Q: What does TASK on r2SCAN+rVV10 geometries give for a short-circuited metal-ferroelectric-metal capacitor of P4mm PbTiO3(001) with SrO-terminated SrRuO3(001) as the metal (TiO2-terminated film of 17 cation planes under -3% biaxial strain, cubic perovskite SrRuO3 electrodes coherently strained to the film, sharp interfaces, monodomain) (remark: the same calculation in HSE06 missed its lab check; sensitive to spin; carriers spilled into the film in r2SCAN+rVV10, so barriers and fields reflect a pinned band edge, not the interface)?
A: The electron barrier Φe at the interface with negative bound polarization charge is 2.61 eV, the Schottky barrier for electrons ΦBn (P toward the contact) is -0.58 eV, the Schottky barrier for holes ΦBp (P away from the contact) is -0.07 eV and the p-type SBH (polarization into the interface) is 3.12 eV.

Q: What does r2SCAN+rVV10 give for a short-circuited CoSi2(001)/Hf0.5Zr0.5O2(001)/CoSi2(001) capacitor with a ferroelectric Pca2_1 film and Si-terminated electrodes (8 cation planes thick, ordered alloy, fluorite-type CoSi2 strained to fit the film, abrupt single-domain model, polarization counted from cubic fluorite, with 1 O removed for each outermost cation at its top interface, polarized away from the top interface) (remark: the same calculation in HSE06 missed its lab check; the electrode is strained by up to 5.1%)?
A: The electron barrier Φe at the interface with negative bound polarization charge is 1.53 eV, the Schottky barrier for electrons ΦBn (P toward the contact) is 1.53 eV, the Schottky barrier for holes ΦBp (P away from the contact) is 3.07 eV and the p-type SBH (polarization into the interface) is 3.08 eV.

Task: estimate the HSE06 band edges on the r2SCAN+rVV10 line-up result for a shorted capacitor of polar (Pca21) HfO2 (001) between NiO2-ended LaNiO3(001) electrodes (8 cation planes thick, cubic perovskite LaNiO3 strained to fit the film, abrupt single-domain model, polarization counted from cubic fluorite) (remark: this method missed its lab check; the electrode is strained by up to 6.6%; an electrode reconstructed; a band edge is near the Fermi level in r2SCAN+rVV10, so carriers may spill into the film).
Answer: electron barrier Φe at the interface with negative bound polarization charge 5.34 eV, Schottky barrier for electrons ΦBn (P toward the contact) 4.97 eV, Schottky barrier for holes ΦBp (P away from the contact) 0.78 eV and p-type SBH (polarization into the interface) 1.15 eV

Q: What does r2SCAN+rVV10 give for a polar Pca2_1 Hf0.5Zr0.5O2(001) slab between the (110) faces of two molybdenum electrodes shorted together (8 cation layers thick, ordered alloy, bcc Mo strained to match the film, abrupt interfaces, single domain, polarization relative to cubic fluorite, 1/6 extra O per outermost cation at the top interface, P pointing toward that interface) (remark: the same calculation in HSE06 missed its lab check)?
A: The electron barrier Φe at the interface with negative bound polarization charge is 1.65 eV, the Schottky barrier for electrons ΦBn (P toward the contact) is 1.54 eV, the Schottky barrier for holes ΦBp (P away from the contact) is 2.97 eV and the p-type SBH (polarization into the interface) is 3.08 eV.

Task: estimate the LDA on r2SCAN+rVV10 geometries result for a polar Pca2_1 Hf0.5Zr0.5O2(001) slab between the (110) faces of two tungsten electrodes shorted together (8 cation layers thick, ordered alloy under -1% biaxial strain, bcc W strained to match the film, abrupt interfaces, single domain, polarization relative to cubic fluorite) (remark: the same calculation in HSE06 missed its lab check).
Answer: electron barrier Φe at the interface with negative bound polarization charge 1.37 eV, Schottky barrier for electrons ΦBn (P toward the contact) 1.56 eV, Schottky barrier for holes ΦBp (P away from the contact) 2.64 eV and p-type SBH (polarization into the interface) 2.45 eV

Task: estimate the LDA on r2SCAN+rVV10 geometries result for a wurtzite-phase AlN(0001) layer between two nickel (111) contacts held at the same potential (ferroelectric: 8 cation layers, single domain, electrodes: FCC Ni strained to the ferroelectric, interfaces: abrupt) (remark: the same calculation in HSE06 missed its lab check).
Answer: electron barrier Φe at the interface with negative bound polarization charge 2.56 eV, Schottky barrier for electrons ΦBn (P toward the contact) 2.76 eV, Schottky barrier for holes ΦBp (P away from the contact) 1.77 eV and p-type SBH (polarization into the interface) 1.57 eV

Task: estimate the HSE06 band edges on the r2SCAN+rVV10 line-up result for a shorted capacitor of wurtzite Al0.67Sc0.33N (0001) between Al(111) electrodes (8 cation planes thick, ordered alloy with zigzag chains of the rarer cation, fcc Al strained to fit the film, abrupt single-domain model, with 1/3 O added for each outermost cation at its top interface, polarized away from the top interface) (remark: this method missed its lab check; an electrode reconstructed).
Answer: electron barrier Φe at the interface with negative bound polarization charge 2.25 eV, Schottky barrier for electrons ΦBn (P toward the contact) 1.36 eV, Schottky barrier for holes ΦBp (P away from the contact) 1.72 eV and p-type SBH (polarization into the interface) 2.62 eV

Q: What does HSE06 band edges on the r2SCAN+rVV10 line-up give for a ferroelectric Pca2_1 HfO2(001) film sandwiched between N-terminated WN(0001) electrodes under short-circuit conditions (8 cation layers thick, NiAs-type WN strained to match the film, abrupt interfaces, single domain, polarization referenced to cubic fluorite) (remark: this method missed its lab check; the electrode is strained by up to 6.7%; an electrode reconstructed)?
A: The electron barrier Φe at the interface with negative bound polarization charge is 2.38 eV, the Schottky barrier for electrons ΦBn (P toward the contact) is 4.94 eV, the Schottky barrier for holes ΦBp (P away from the contact) is 3.88 eV and the p-type SBH (polarization into the interface) is 1.32 eV.

Task: estimate the spin-polarized r2SCAN+rVV10 on geometries relaxed without spin result for a shorted MFM stack of VN(110)/o-Hf0.5Zr0.5O2(001) (Pca21)/VN(110) (8 cation planes thick, ordered alloy, rock-salt VN strained to fit the film, single domain, polarization counted from cubic fluorite) (remark: the same calculation in HSE06 missed its lab check; the electrode is strained by up to 6.4%; an electrode reconstructed; an interface reacted).
Answer: electron barrier Φe at the interface with negative bound polarization charge 1.97 eV, Schottky barrier for electrons ΦBn (P toward the contact) 1.63 eV, Schottky barrier for holes ΦBp (P away from the contact) 2.65 eV and p-type SBH (polarization into the interface) 2.99 eV

Q: What does HSE06 band edges on the r2SCAN+rVV10 line-up give for a polar tetragonal (P4mm) PbTiO3(001) slab between the (001) faces of two short-circuited palladium electrodes (16 cation planes thick, ending in TiO2 below and PbO above, fcc Pd strained to fit the film, abrupt single-domain model, polarized away from the top interface) (remark: this method missed its lab check; carriers spilled into the film in r2SCAN+rVV10, so barriers and fields reflect a pinned band edge, not the interface)?
A: The electron barrier Φe at the interface with negative bound polarization charge is 1.89 eV, the Schottky barrier for electrons ΦBn (P toward the contact) is 0.47 eV, the Schottky barrier for holes ΦBp (P away from the contact) is 0.94 eV and the p-type SBH (polarization into the interface) is 2.37 eV.

Q: What does RPBE on r2SCAN+rVV10 geometries give for a ferroelectric Pca2_1 Hf0.5Zr0.5O2(001) film sandwiched between Ti-terminated TiN(111) electrodes under short-circuit conditions (ordered alloy slab spanning 8 cation planes, NaCl-structure TiN constrained to the film's in-plane lattice, one domain, abrupt interfaces, 1/2 extra oxygen per outermost cation at the top interface, P referenced to cubic fluorite and pointing at that interface) (remark: the same calculation in HSE06 missed its lab check)?
A: The electron barrier Φe at the interface with negative bound polarization charge is 0.78 eV, the Schottky barrier for electrons ΦBn (P toward the contact) is 0.38 eV, the Schottky barrier for holes ΦBp (P away from the contact) is 3.38 eV and the p-type SBH (polarization into the interface) is 3.77 eV.

Q: What does TASK on r2SCAN+rVV10 geometries give for a polar Pca2_1 Hf0.5Zr0.5O2(111) slab between the (0001) faces of two ruthenium electrodes shorted together (6 cation planes thick, ordered alloy, hcp Ru strained to fit the film, abrupt single-domain model, polarization counted from cubic fluorite, with La in place of all the outermost cations and 1/2 O removed for each outermost cation at its top interface, polarized away from the top interface) (remark: the same calculation in HSE06 missed its lab check)?
A: The electron barrier Φe at the interface with negative bound polarization charge is 2.84 eV, the Schottky barrier for electrons ΦBn (P toward the contact) is 2.34 eV, the Schottky barrier for holes ΦBp (P away from the contact) is 2.45 eV and the p-type SBH (polarization into the interface) is 2.95 eV.

Task: estimate the LDA on r2SCAN+rVV10 geometries result for a short-circuited metal-ferroelectric-metal capacitor of P4mm BaTiO3(001) with SrO-terminated SrRuO3(001) as the metal (TiO2-terminated film of 17 cation planes under -0.6% biaxial strain, cubic perovskite SrRuO3 electrodes coherently strained to the film, sharp interfaces, monodomain) (remark: the same calculation in HSE06 missed its lab check; sensitive to spin; a band edge may be pinned at the Fermi level).
Answer: electron barrier Φe at the interface with negative bound polarization charge 0.86 eV, Schottky barrier for electrons ΦBn (P toward the contact) 0.06 eV, Schottky barrier for holes ΦBp (P away from the contact) 0.91 eV and p-type SBH (polarization into the interface) 1.71 eV

Q: What does r2SCAN+rVV10 give for a shorted capacitor of wurtzite AlN (0001) between Ti-ended TiB2(0001) electrodes (8 cation planes thick, AlB2-type TiB2 strained to fit the film, abrupt single-domain model) (remark: the same calculation in HSE06 missed its lab check)?
A: The electron barrier Φe at the interface with negative bound polarization charge is 0.71 eV, the Schottky barrier for electrons ΦBn (P toward the contact) is 2.66 eV, the Schottky barrier for holes ΦBp (P away from the contact) is 4.27 eV and the p-type SBH (polarization into the interface) is 2.32 eV.

Q: What does PBEsol with a finer k-mesh on r2SCAN+rVV10 geometries give for a shorted MFM stack of IrAl(110)/o-ZrO2(001) (Pca21)/IrAl(110) (8 cation layers thick, CsCl-type IrAl strained to match the film, abrupt interfaces, single domain, polarization referenced to cubic fluorite) (remark: the same calculation in HSE06 missed its lab check; sensitive to the k-mesh)?
A: The electron barrier Φe at the interface with negative bound polarization charge is 1.66 eV, the Schottky barrier for electrons ΦBn (P toward the contact) is 1.69 eV, the Schottky barrier for holes ΦBp (P away from the contact) is 2.20 eV and the p-type SBH (polarization into the interface) is 2.16 eV.

Task: estimate the PBEsol with a finer k-mesh on r2SCAN+rVV10 geometries result for a polar tetragonal (P4mm) BaTiO3(001) slab between the (001) faces of two short-circuited platinum electrodes (ferroelectric thickness 17 cation layers, TiO2 terminal planes, -2% strain along both in-plane axes, fcc platinum contacts strained to match the film, ideally abrupt interfaces, one domain) (remark: the same calculation in HSE06 missed its lab check; sensitive to the k-mesh; carriers spilled into the film in r2SCAN+rVV10, so barriers and fields reflect a pinned band edge, not the interface).
Answer: electron barrier Φe at the interface with negative bound polarization charge 0.42 eV, Schottky barrier for electrons ΦBn (P toward the contact) -0.15 eV, Schottky barrier for holes ΦBp (P away from the contact) 1.44 eV and p-type SBH (polarization into the interface) 2.01 eV

Q: What does LDA on r2SCAN+rVV10 geometries give for a hexagonal wurtzite Al0.67Sc0.33N(0001) slab between the Ti-terminated (111) surfaces of two TiN electrodes shorted together (8 cation planes thick, ordered alloy with zigzag chains of the rarer cation, rock-salt TiN strained to fit the film, single domain, with 1/3 N added for each outermost cation at its top interface, polarized away from the top interface) (remark: the same calculation in HSE06 missed its lab check; the electrode is strained by up to 5.6%; an interface reacted; carriers spilled into the film in r2SCAN+rVV10, so barriers and fields reflect a pinned band edge, not the interface)?
A: The electron barrier Φe at the interface with negative bound polarization charge is -0.44 eV, the Schottky barrier for electrons ΦBn (P toward the contact) is 1.52 eV, the Schottky barrier for holes ΦBp (P away from the contact) is 3.36 eV and the p-type SBH (polarization into the interface) is 1.41 eV.

Task: estimate the PBEsol with a finer k-mesh on r2SCAN+rVV10 geometries result for a wurtzite-phase AlN(0001) layer between two molybdenum (110) contacts held at the same potential (10 cation monolayers, single-domain state, abrupt contacts to body-centred cubic Mo strained onto the film) (remark: the same calculation in HSE06 missed its lab check).
Answer: electron barrier Φe at the interface with negative bound polarization charge 1.91 eV, Schottky barrier for electrons ΦBn (P toward the contact) 2.47 eV, Schottky barrier for holes ΦBp (P away from the contact) 2.32 eV and p-type SBH (polarization into the interface) 1.77 eV

Task: estimate the TASK on r2SCAN+rVV10 geometries result for a shorted capacitor of tetragonal (P4mm) PbTiO3 (001) between Pt(001) electrodes (13 cation planes thick, ending in TiO2, fcc Pt strained to fit the film, abrupt single-domain model) (remark: the same calculation in HSE06 missed its lab check; a band edge is near the Fermi level in r2SCAN+rVV10, so carriers may spill into the film).
Answer: electron barrier Φe at the interface with negative bound polarization charge 1.02 eV, Schottky barrier for electrons ΦBn (P toward the contact) 0.41 eV, Schottky barrier for holes ΦBp (P away from the contact) 1.51 eV and p-type SBH (polarization into the interface) 2.12 eV

Task: estimate the PBEsol on r2SCAN+rVV10 geometries result for a NiAl(001)/KNbO3(001)/NiAl(001) capacitor (P4mm film, Ni-terminated electrodes) under short-circuit boundary conditions (NbO2-terminated film of 17 cation planes, NiAl electrodes (CsCl structure) coherently strained to the film, sharp interfaces, monodomain) (remark: the same calculation in HSE06 missed its lab check; sensitive to the k-mesh; carriers spilled into the film in r2SCAN+rVV10, so barriers and fields reflect a pinned band edge, not the interface).
Answer: electron barrier Φe at the interface with negative bound polarization charge -0.10 eV, Schottky barrier for electrons ΦBn (P toward the contact) -0.45 eV, Schottky barrier for holes ΦBp (P away from the contact) 1.65 eV and p-type SBH (polarization into the interface) 2.00 eV